First-principles data

## La₂Pt₄ZnGa₃ [#115]
r²SCAN results
E_f: -1.0 eV/atom

## Nb₃BAs [#63]
r²SCAN results
Nb 4d contribution to N(EF) in states per eV per Nb atom: 0.67
B 2p contribution to N(EF) in states per eV per B atom: 0.13
As 4s contribution to N(EF) in states per eV per As atom: 0.012
As 4p contribution to N(EF) in states per eV per As atom: 0.11